Computed values

Q: What does PBEsol on HSE06 geometries give for the Ti interstitial (Ti_i) in silicon (charge 0, spin 1, about C3v symmetry, nucleus: Si with 4 Si at 2.33 to 2.41 Å and 1 Ti at 2.47 Å, 2.47 Å from the atom with the most spin, mean of 3 alike) (remark: the ground state is unsure; rough, as it's sensitive to the k-mesh; the isotropic part lacks core polarization)?
A: The isotropic hyperfine constant a(²⁹Si) is -6.99 MHz and the anisotropic ²⁹Si hyperfine constant b (A∥ = a + 2b) is -0.56 MHz.

Task: estimate the PBEsol on HSE06 geometries result for a Ta atom occupying a Si lattice site (Ta_Si) in 4H-silicon carbide (4H polytype, charge -1, spin 1, on the quasi-cubic site of Si, about C3v symmetry, nucleus: Si with 4 C at 1.88 to 1.90 Å, 4.54 Å from the atom with the most spin, mean of 3 alike) (remark: the isotropic part lacks core polarization).
Answer: isotropic hyperfine constant a(²⁹Si) -4.06 MHz and anisotropic ²⁹Si hyperfine constant b (A∥ = a + 2b) -0.08 MHz